compound	symmetry	system	functional	remark	result
amorphous In-Ga-Zn oxide (In:Ga:Zn = 3:1:2)	-	In atom (bonded to 5 O; 3.68 Å from the defect) at an O vacancy (charge +2; the missing O was bonded to 1 In and 2 Zn; nearest metals Zn at 2.2 Å, In at 2.6 Å, Zn at 2.9 Å, Zn at 3.2 Å and In at 3.2 Å)	r2SCAN	not checked against measurements; a learned potential made the glass; without the cell's charged background, about 0.2 eV higher per unit of positive charge; with the core hole its sign may differ	In 1s binding energy shift without final-state effects, relative to the In average in the defect-free film 0.46 eV; initial-state In 1s core-level shift (CLS) from the same atom's binding energy in the pristine structure 0.07 eV
N in place of O at the 180° domain wall on (100) in polar orthorhombic (Pca21) Hf0.5Zr0.5O2	-	with the tetragonal pattern kept and the polar layers in register, cations ordered in planes that alternate along c, charge -1, defect at (0.25, 0.25, 0.25) of the non-polar parent's cell, 4-fold O site, one defect per 51 Å² of wall, wall moving with oxygen staying in its cation tetrahedron	PBEsol on r²SCAN+rVV10 geometries	not checked against measurements; depends on the cell's width	pristine-wall migration barrier for the same area of wall 0.294 eV
reaction Ru(C2H5)Cp(CO)2* → Ru(C2H5)Cp(CO)* + CO* on Ru(10-15)	-	-	RPBE//rev-vdW-DF2	-	ETS − EIS, with the adsorbed reactant as initial state 0.01 eV; Ea,app (from the gas-phase reactant) -0.68 eV
amorphous phase of GeO2	-	reaction Ge-O + H2 → Ge-H + H-O of one molecule with one Ge-O bond, one representative site, d(Ge–O) = 1.74 Å, ∠Ge–O–Ge = 126°, attacked Ge bound to 4 O, leaving O to 2 Ge	r²SCAN+rVV10	a learned potential made the glass; reducing the cations instead may be far more favourable	zero-point energy correction to the transition-state energy relative to the free gas and the empty glass 0.10 eV; ZPE correction to the reaction energy (from the gas-phase molecule and pristine glass) 0.25 eV
a-SiO2 (4.1 OH/nm²)	-	Mo(CO)6 adsorbed on a full inhibitor layer of 1,2,4-triazole (bound by triazole + OH* → C2H2N3* + H2O; 3.4 per nm²), 1.45 nm² periodic slab model	rev-vdW-DF2//r²SCAN+rVV10	not checked against measurements; one patch of a glass that a learned potential made; the slab has a lower form	molecular ΔE_ads (negative for binding) -0.49 eV
Sc2O3 model cluster Sc(OH)F(H2O)-OSc(OH)2(H2O) at the first transition state of its scandium–oxygen bond cleavage by H3PO4 in aqueous medium	-	3 further explicit waters, etchant at 1 mol/L, a path on which the metal first binds the new group; at this point: Sc-O forms	B3LYP-D4/C-PCM	-	r(Sc–O_leaving) 2.058 Å; imaginary frequency (absolute value) 92 cm^-1; interatomic distance r(Sc-O) for the developing bond 3.051 Å; ∠(incoming group···central atom–leaving group) 76 °
InGaZnO4 (amorphous)	-	O atom (bonded to 1 Ga and 2 Zn; 2.68 Å from the defect) at an O vacancy holding one H (charge -1; as H on metal; the missing O was bonded to 1 Ga and 2 Zn; nearest metals Zn at 1.9 Å, Ga at 2.0 Å, Zn at 2.1 Å, Ga at 2.6 Å and Zn at 2.9 Å)	r2SCAN	not checked against measurements; a learned potential made the glass; metals trap two of the electrons, and in HSE06 such forms are almost never as stable as charge +1; includes a lasting rearrangement of the glass; without the cell's charged background, about 0.2 eV higher per unit of positive charge; with the core hole its sign may differ	O 1s binding energy shift without final-state effects, relative to the O average in the defect-free film -0.34 eV; initial-state O 1s core-level shift (CLS) from the same atom's binding energy in the pristine structure 0.07 eV
gaseous TaCl5(NMe3)	-	name: pentachloro(trimethylamine)tantalum	binary-encounter-Bethe (BEB) theory on Hartree-Fock orbitals with an ωB97M-V threshold	not checked against measurements; Hartree-Fock's electronic state may differ from DFT's	12 eV total electron ionisation (EI) cross-section 0.191 Å²; 15 eV total electron ionisation (EI) cross-section 2.52 Å²; 20 eV total electron ionisation (EI) cross-section 9.12 Å²; 30 eV total electron ionisation (EI) cross-section 18.6 Å²; 50 eV total electron ionisation (EI) cross-section 26.6 Å²; 70 eV total electron ionisation (EI) cross-section 28.3 Å²
substitutional Mo on the Ru site in amorphous Ru50Ti50	-	averaged over sites	RPBE on r²SCAN geometries	the same calculation in r2SCAN missed its lab check; a learned potential made the glass; sites were chosen for an easy hop of the host's atom	excess activation energy of vacancy-mediated hopping over Ru's own (hop barrier difference less vacancy binding) 0.01 eV
amorphous indium gallium zinc oxide with an atomic ratio of In:Ga:Zn = 5:1:6	-	O atom (bonded to 1 In and 2 Zn; to 1 In and 3 Zn without the defect; 2.29 Å from the defect) at interstitial H (charge -1; as a hydroxyl; nearest metals Zn at 2.4 Å, Zn at 2.5 Å, In at 2.5 Å, Zn at 2.5 Å and In at 2.9 Å)	HSE06 on r²SCAN geometries	such values missed their lab check; a learned potential made the glass; metals trap two of the electrons, and in HSE06 such forms are almost never as stable as charge +1; includes a lasting rearrangement of the glass	NQCC C_Q for ¹⁷O 3.64 MHz
amorphous In-Ga-Zn oxide (In:Ga:Zn = 1:1:2)	-	Ga atom (with a share of the trapped electrons; neighbours O at 1.86, 1.93 and 1.99 Å; nearest metal Zn at 2.39 Å; 4.5 Å from the defect) at an O vacancy holding one H (charge -1; as H on metal; the missing O was bonded to 1 Ga and 2 Zn; nearest metals Zn at 1.6 Å, Zn at 1.9 Å, Ga at 2.0 Å, Zn at 2.9 Å and Ga at 3.3 Å)	LAK on r²SCAN geometries	such values missed their lab check; a learned potential made the glass; it may ionize in a larger cell; metals trap two of the electrons, and in HSE06 such forms are almost never as stable as charge +1	⁷¹Ga QCC (C_Q) -29.2 MHz; EFG asymmetry parameter η 0.29
indium-doped HfO2 in the polar Pca2_1 phase, In on 6.25% of cation sites with compensating V_O on 1.56% of O sites	-	coherently strained (111) film, +2% biaxial, disorder represented by one Hf30In2O63 quasirandom cell, single ferroelectric domain, 1-axis long, 3-axis parallel to the fluorite-referenced polarization	PBEsol	not checked against measurements	e33 -1.27 C/m2; e31 -2.28 C/m2; e32 -1.48 C/m2; e15 -0.34 C/m2; e24 0.59 C/m2
Hf(NH2)* on Hf/N-terminated HfN(100)	-	-	RPBE//rev-vdW-DF2	the same calculation in rev-vdW-DF2 missed its lab check	formation energy w.r.t. Hf(s) + NH3(g) + H2(g) 0.72 eV
Sr2LiGe3	No. 69	cell setting with a < b < c	r2SCAN	-	a 8.698 Å; cell parameter along the b axis 9.196 Å; c-axis length 14.974 Å
the aqueous conversion of [WO3(H3SiO4)]⁻ (tetrahedral, singlet, ligand bound by 1 O, protonated at O ×3) to [WO2(H3SiO4)(OH)2(H2O)]⁻ (octahedral, singlet, ligand bound by 1 O, protonated at O ×3)	-	balanced by liquid water; ligand, in any protonation state: silicate	PBE0-D3(BJ)/SMD//B3LYP-D4 with no outer waters	not checked against measurements	ΔG° at 25 °C 30.8 kJ mol⁻¹
e + NiO(OH) → O + Ni(OH)+ + 2e (dissociative ionization, gas phase)	-	-	ωB97M-V//ωB97X-D3(BJ)	not checked against measurements	thermodynamic energy threshold E_thr at 0 K 12.04 eV
4H-SiC	No. 186	boron–fluorine defect pair (B_Si–F_C), 4H polytype, charge 0, Cs symmetry, local vibrational mode: the highest of 2, mostly of atoms other than the defect's B and F, in a phonon gap	RPBE at r²SCAN's lattice	its lab check passed, but had no case like this	harmonic vibrational frequency 712 cm^-1
Gd-doped tetragonal (P42/nmc) ZrO2 with Gd on 6.25% of cation sites and compensating vacancies on 1.56% of O sites	-	epitaxially strained to the (001) plane of the polar phase at +3% biaxial strain, in its own lowest-energy orientation, single Zr30Gd2O63 SQS	r²SCAN+rVV10	the tetragonal cell is distorted, and is tetragonal only on average	ECN(Gd) 7.5; mean bond length at Gd sites 2.373 Å; ECN(Zr) 6.0; mean bond length at Zr sites 2.131 Å; ECN(O) 3.1; mean bond length at O sites 2.141 Å
wurtzite ZnO	No. 186	nitrogen–vacancy defect pair (N_O–Va_O), charge +2, spin 1/2, about Cs symmetry, nucleus: O with 4 Zn at 1.89 to 2.01 Å, 3.24 Å from the atom with the most spin, mean of 2 alike	PBEsol on HSE06 geometries	-	isotropic hyperfine interaction with the oxygen-17 nucleus -0.03 MHz; ¹⁷O anisotropic HFCC A_aniso (A∥ = A_iso + 2A_aniso) -3.44 MHz; e²qQ/h for ¹⁷O -1.07 MHz; Voronoi spin population of the atom 0.018 electrons
zinc-blende CdS	-	oxygen interstitial	r2SCAN	-	net atomic charge of O from Bader analysis, defect charge state +1 -1.17 e; net atomic charge of O from Bader analysis, defect charge state 0 -1.22 e; net atomic charge of O from Bader analysis, defect charge state -2 -1.24 e
V_O + 2 F near the a-Al2O3/a-In3GaZn2O8 interface	-	d_int = 0.4 Å (in a-Al2O3, from interface #2)	HSE06	one site in one model; a nearby site is lower; a lower state of another sort isn't counted; includes a wider rearrangement of the stack; a lower structure may be missing; not checked against measurements	passivation energy with respect to molecular F2 for EF at midgap of amorphous In3GaZn2O8 (exothermic < 0) -5.75 eV; passivation reaction energy using 2 HF as the source and giving off H2 (negative for exothermic), with EF at mid-gap of amorphous In3GaZn2O8 0.06 eV
amorphous In-Ga oxide (In:Ga = 2:1)	-	Ga atom (bonded to 5 O; 3.27 Å from the defect) at interstitial H (charge -1; as a hydroxyl; nearest metals In at 2.4 Å, In at 2.5 Å, In at 2.6 Å, Ga at 2.8 Å and In at 3.1 Å)	LAK on r²SCAN geometries	such values missed their lab check; a learned potential made the glass; the structure isn't a minimum in HSE06; it may ionize in a larger cell; metals trap two of the electrons, and in HSE06 such forms are almost never as stable as charge +1	⁷¹Ga QCC (C_Q) 26.0 MHz
Au at the Σ5 (310)[001] symmetric tilt grain boundary in fcc Cu	-	one solute atom per 0.81 nm²	RPBE	the same calculation in r2SCAN missed its lab check	E_seg at the most favorable segregation site, relative to a substitutional site in bulk Cu (negative if bound) -0.52 eV
2H-MoTe2 (P63/mmc) with As on 2.08% of the Te sites (5.4×10²⁰ cm⁻³)	-	bulk layered crystal, periodic array of neutral dopants, at the undoped r2SCAN+rVV10 lattice, no spin-orbit coupling	r²SCAN on r²SCAN+rVV10 geometries	not checked against measurements; the mass is rough, as the band is strongly mixed	Fermi velocity relative to that of the undoped band, corrected for supercell zone folding 1.21